Calculations on Na2BiSbSe4 [No. 10] with MACE-MPA-0 (machine-learned potential) yield an energy of formation of -0.70 eV per atom.

With PBEsol, we obtain for MgCd2Zn5Se8 [P3m1] (remark: without LO-TO splitting) a top optical phonon of 319 cm⁻¹.

Calculations on TiTa2Nb3 [No. 123] (+1.5% axial strain in the [110] direction) with CHGNet 0.3.0 (machine-learned potential) (remark: without LO-TO splitting) yield a top optical phonon of 142 cm⁻¹.

In experiments on Tl3TaS4 (I-43m), the band gap is 2.6 eV. With DD-RSH-CAM, we obtain for Tl3TaS4 [No. 217] a calculated band gap of 3.34 eV.

Calculations on Rb2GeCl2Br4 [C2/m] with HSE06 yield a calculated smallest direct gap of 2.041 eV.

Calculations on Ti3TeSe [No. 63] with r2SCAN+D3(BJ) yield a mean distance from Se to its 5 nearest neighbours of 2.600 Å.

Calculations on BaMgCd [No. 187] with PBEsol yield a lowest optical phonon at the zone centre (negative if imaginary) of 76.40 cm⁻¹.

Calculations on ordered CuGaS0.5Te1.5 [No. 5] (sheared by +3.6% between the [100] and [010] axes) with r2SCANh yield a calculated smallest direct gap of 1.378 eV, an energy relative to the unstrained cell of 4.322 meV/atom and a shear stress of 1.548 GPa.

With PBEsol, we obtain for Mn5Ni [No. 189] a lowest optical phonon at the zone centre (negative if imaginary) of 193.8 cm⁻¹.

Calculations on InB4P3As2 [I-4m2] with HSE06 (remark: without LO-TO splitting) yield a top optical phonon of 828 cm⁻¹.

Calculations on NbMo [No. 65] with PET-OMAD-S (machine-learned potential) (remark: without LO-TO splitting) yield a top optical phonon of 236 cm⁻¹.

With HSE06, we obtain for Cs3TaS2Se2 [No. 42] ((001) plane strained biaxially by +2%) a longest distance from S to its first shell of neighbours of 2.253 Å and a strain normal to the (001) plane of -0.889 %.